Simulation summary

DFT (PBE) predicts that hexagonal MnFeNi2Ge2 in P-6m2 (superlattice with 2/2 periodicity) has a density of 8.294 g/cm³, a mean distance to the nearest neighbour of 2.426 Å, a lattice constant a of 4.077 Å, a lattice constant c of 10.39 Å, a mean distance from Fe to its 14 nearest neighbours of 2.665 Å and a mean distance from Mn to its 14 nearest neighbours of 2.685 Å. SevenNet-l3i5 (machine-learned potential) predicts that rhombohedral ordered Hg0.5Zn0.5Te0.25S0.25Se0.5 in R3m (superlattice with 1/1 periodicity) has an energy of formation of -0.4 eV per atom. MACE-MPA-0+D3(BJ) (machine-learned potential) gives trigonal ordered InAl0.5Ga0.5O3 in P-3m1 (superlattice with 2/2 periodicity) a volume of 11 Å³ per atom. DFT (PBEsol) predicts that orthorhombic ordered WHf0.5Ti0.5O4 in Pmma (superlattice with 2/2 periodicity) has a density of states within about 0.4 eV of the Fermi level of 0.545 states/eV per atom. PBE+D3(BJ) gives a two-dimensional crystal of TiS2 (bilayer, one layer rotated by 180°, S directly above S) a density of states within about 0.2 eV of the Fermi level of 0.137 states/eV per atom and a binding energy of the two layers of 0.340 J/m². DFT (PBE) gives cubic CaZrIr4 in F-43m (superlattice with 1/1 periodicity) a density of states within about 0.4 eV of the Fermi level of 0.681 states/eV per atom. MACE-MPA-0 (machine-learned potential) predicts that tetragonal ThPSe in P4/nmm has an energy of formation of -1.4 eV per atom. DFT (PBE) gives AlGaSb2 in P-4m2 (remark: doubtful) a mean electron mass of 0.03 electron masses. PBE+D3(BJ) gives a two-dimensional crystal of NbS2 an energy of formation of -1.1 eV per atom. DFT (PBE) predicts that a two-dimensional crystal of MoTe2 (bilayer, 180° twist, Te above a hollow site) has an electron affinity of 3.7 eV. vdW-DF-cx predicts that monoclinic SbAsS2I2 in P2_1/m (superlattice with 4/4 periodicity) has a volume of 27 Å³ per atom. DFT (PBEsol) predicts that KNaLi2Te2 in Pmma (1 + 1 superlattice) has a volume of 27 Å³ per atom. DFT (PBE) predicts that a two-dimensional crystal of GeBrI (180°-twisted bilayer, I-on-Ge stacking) has a calculated smallest direct gap of 2.243 eV. HSE06@PBE gives a two-dimensional crystal of ordered GaSe0.5S0.5 (bilayer, 0° twist, S atop Ga) a calculated band gap of 2.5 eV. DFT (PBEsol) predicts that trigonal GaAlNAs in P3m1 has a density of states within about 0.4 eV of the Fermi level of 0.147 states/eV per atom. DFT (PBEsol) gives trigonal ordered Ba0.5Sr0.5Mg2Bi2 in P-3m1 (superlattice with 1/1 periodicity) a hole mass (harmonic mean over directions) of 0.089 m_e. DFT (r2SCAN) predicts that Bi2Zn in I4/mmm has a volume of 28 Å³ per atom. RPBE predicts that BaSrMnWO6 in F-43m (1 + 1 superlattice) has a calculated band gap of 0.0 eV. hybrid DFT (HSE06) gives tetragonal ordered Mg0.5Zn0.5S0.25Se0.25Te0.5 in P4mm (superlattice with 1/1 periodicity) a calculated band gap of 0.0 eV. DFT (r2SCAN) predicts that hexagonal TiWAlC in P6_3mc has a density of states within about 0.4 eV of the Fermi level of 0.400 states/eV per atom. PBE+D3(BJ) predicts that monoclinic ordered Zr0.5Ti0.5Cl4 in P2 (superlattice with 1/1 periodicity) has a density of 2.707 g/cm³, a mean distance to the nearest neighbour of 2.325 Å, a lattice constant a of 6.052 Å, a lattice constant b of 7.285 Å, a lattice constant c of 6.184 Å and a β of the conventional cell of 108.0 °. DFT (PBE) gives trigonal ordered Mg0.5Zn0.5O in P3m1 (superlattice with 3/3 periodicity) a density of 4.112 g/cm³, a mean distance to the nearest neighbour of 1.996 Å, a lattice constant a of 3.297 Å, a lattice constant c of 15.66 Å, a mean distance from Zn to its 4 nearest neighbours of 2.007 Å and a mean distance from Mg to its 4 nearest neighbours of 1.992 Å. PBE+D3(BJ) predicts that a sheet of SnTe2 (two layers, turned 180°, Te over Sn) has a lattice constant a of 4.137 Å, a mean distance to the nearest neighbour of 2.972 Å, a height between the outermost atoms of 9.571 Å and a spacing of the two layers' centres of 6.035 Å. PBE+D3(BJ) gives a two-dimensional crystal of PtSSe (180°-twisted bilayer, Se-on-Pt stacking) (remark: doubtful) an electron affinity of 5.4 eV.